W diffusion along the Σ3 (112)[1-10] symmetric tilt grain boundary in fcc Ir by DFT-PBEsol (remark: the same calculation in r2SCAN missed its lab check) => energy of the substitutional W above the most stable state of W there 0.00 eV, energy of the pair of substitutional W and a vacancy on Ir sites above the most stable state of W there 1.71 eV